Calculated properties

## Ge$_{3}$Si (C2/m), +3% uniaxial strain along [001]
MACE-MPA-0 (machine-learned potential) results
E$_{strain}$: 7.061 meV/atom
uniaxial stress (+ tensile, − compressive): 3.305 GPa

## L10 NiPt (P4/mmm), spins ferromagnetic
PBE results
atomic volume: 13.4 A^3/atom

## Mg$_{3}$O$_{8}$Zn$_{5}$ (Imm2), +1.5% biaxial strain in the (010) plane, other dimensions held
rigid-ion Morse (force field) results
E$_{strain}$: 5.221 meV/atom
mean in-plane stress σ$_{∥}$ (positive = tensile): 4.359 GPa

## AsO$_{4}$Ta (Cmmm), at 3 GPa
PBEsol results
harmonic average of the effective mass of holes over crystal directions: 1.786 m0